Formula	System	Method	Remark	Relative contribution of the named vibration to the band [%]
bare Si0.5Ge0.5(001)-2×1	band of the wag of SiH2 bonded to C and Si (mixed with the Si-C stretch of CH3 bonded to Si; rock of CH3 bonded to Si; one mode per cell) at the reacting site after the step SiH3CH3(g) → SiH2CH3* + H* (at the two atoms of one dimer (bare Si and bare Si)), 2.5 nm² cell	r²SCAN+rVV10	the product may have lower forms	39
pristine Ru(0001) slab	band of the twist of CH2 bonded to C and two Ru (one mode per cell) at the reacting site after the step Et* → CH2=CH2* + H* (earlier: Et is adsorbed alone), 1.0 nm² cell	r²SCAN+rVV10	the product may have lower forms	78
(101)-oriented alpha-cristobalite SiO2 with 4.9 Q3 Si-OH surface sites per nm²	band of the bend of OH bonded to Ru and Si (mixed with the bend of CH bonded to two C and Ru; one mode per cell) at the reacting site after the step Ru(chd)(CO)3 → Ru(chd)(CO)2* + CO (chd = 1,3-cyclohexadiene), 1.6 nm² cell	r²SCAN+rVV10	the product may have lower forms	61
amorphous InGaZnO4 with 6.9 OH per nm²	band of the bend of OH bonded to Ga and In (mixed with the bend of NH bonded to C and Si; the lower in wavenumber of 2 such; one mode per cell) at the reacting site before the step O-H* + O-SiH2(NHtBu)* → (O)2SiH2* + tBuNH2 (earlier: SiH2(NHtBu)2 binds at O-H and loses NHtBu as tBuNH2), 1.2 nm² cell	r²SCAN+rVV10	one small patch, and a learned potential made the glass	48
hydroxyl-covered (0001) face of alpha-Al2O3 with 15.3 bridged OH groups/nm²	band of the Ru-C stretch of C bonded to O and Ru (one mode per cell) at the reacting site after the step Ru(dmbd)(CO)3 → Ru(dmbd)(CO)2* + CO (dmbd = 2,3-dimethylbutadiene), 1.4 nm² cell	r²SCAN+rVV10	the product may have lower forms; less sure, as it couples to atoms that were held	39
β-Si3N4(0001) with 6.0 NH2/nm² and 6.0 NH/nm²	band of the wag of NH2 bonded to Hf and Si (one mode per cell) at the reacting site after the step N-H* + Hf(NEtMe)4 → N-Hf(NEtMe)3* + HNEtMe, 1.5 nm² cell	r²SCAN+rVV10	the product may have lower forms	66
bare AlN(10-10)	band of the torsion of CH3 bonded to N (mixed with the motion of the slab's own bonds; 5 modes per cell) at the reacting site after the step Hf(NMe2)4 → Hf(NMe2)3* + NMe2*, 0.9 nm² cell	r²SCAN+rVV10	the product may have lower forms; less sure, as it couples to atoms that were held	46
otherwise H-passivated (110) surface of Si	band of the rock of GeH3 bonded to Si (mixed with the motion of the slab's own bonds; 4 modes per cell) at the reacting site after the step Ge2H6(g) → GeH3* + GeH3* (at two top atoms that face each other across a trough (bare Si and bare Si)), 1.3 nm² cell	r²SCAN+rVV10	the product may have lower forms; less sure, as it couples to atoms that were held	80